| compound | system | functional | energy of the slab's highest occupied state with respect to vacuum prior to reaction [eV] | lowest unoccupied energy level of the starting slab with respect to vacuum [eV] | post-reaction HOMO level of the slab relative to E$_{vac}$ (any gaseous by-product removed) [eV] | post-reaction slab LUMO (vs. vacuum, any volatile product removed) [eV] |
|---|---|---|---|---|---|---|
| α-cristobalite SiO$_{2}$(101) surface with 4.9 single silanol groups/nm² | reaction O-Ge(OMe)3* + H2O → O-Ge(OH)(OMe)2* + MeOH (co-reactant's ligand exchange; following O-H* + Ge(OMe)4 → O-Ge(OMe)3* + MeOH; the grafted Ge is bonded to one O of the surface), 1.63 nm² cell | r2SCAN+rVV10 | -7.39 | -1.45 | -7.13 | -1.40 |